Calculations on VSbO4 (No. 88) with r2SCAN meta-GGA yield a theoretical Eg of 1.37 eV.

With HSE06 hybrid DFT, we obtain for Ca2PdV2O8 (No. 12) a theoretical Eg of 3.54 eV.

Calculations on Fe4Ni5Zn (No. 83) with r2SCAN meta-GGA yield a theoretical Eg of 0.00 eV.

With HSE06 hybrid DFT, we obtain for Li2MgSiTe4 (No. 82) a theoretical Eg of 2.57 eV.